First-principles data

We ran r²SCAN+rVV10 on Ca2ThBr6 [P3m1] and found that its net spin moment is 0.00 μB per atom.
When LiTmAg<sub>3</sub>Al [#160] is calculated with r2SCAN (remark: 4f moments left out), the net spin moment is 0.00 μB per atom.
When InNbTe<sub>2</sub> [#187] is calculated with r2SCAN, the net spin moment is 0.00 μB per atom.
We ran r2SCAN on K<sub>3</sub>Na<sub>12</sub>I<sub>5</sub>F<sub>10</sub> [#123] and found that its net spin moment is 0.00 μB per atom.
We ran HSEsol on NaAgSnSe2 [P4/nmm] and found that its net spin moment is 0.00 μB per atom.
We ran r²SCAN+rVV10 on CsLiSnSe<sub>2</sub> [#62] and found that its net spin moment is 0.00 μB per atom.
We ran r2SCAN on GdNi<sub>2</sub>B<sub>2</sub> [#139] and found that its net spin moment is 1.60 μB per atom.
We ran r2SCAN on Tl3LuI6 [C2] and found that its net spin moment is 0.00 μB per atom.
We ran PBE on LiSc<sub>4</sub>Sn<sub>4</sub> [#14] and found that its net spin moment is 0.00 μB per atom.
When CsCu<sub>3</sub>CdF<sub>12</sub> [#166] is calculated with HSE06, the net spin moment is 0.00 μB per atom.
When NaNb(BO3)2 [R-3] is calculated with r2SCAN, the net spin moment is 0.00 μB per atom.
We ran PBE on Nb<sub>3</sub>Ni<sub>3</sub>Si<sub>2</sub>B [#189] and found that its net spin moment is 0.00 μB per atom.
When Ba<sub>2</sub>AgIrO<sub>6</sub> [#87] is calculated with r2SCAN, the net spin moment is 0.00 μB per atom.
When LaNi<sub>4</sub>CuH<sub>6</sub> [#156] is calculated with r2SCAN, the net spin moment is 0.00 μB per atom.
When CsCr<sub>2</sub>F<sub>6</sub> [#19] is calculated with r²SCAN+rVV10 (remark: the magnetic order is undecided), the net spin moment is 0.00 μB per atom.
When SrSnN<sub>2</sub> [#122] is calculated with r²SCAN+rVV10, the net spin moment is 0.00 μB per atom.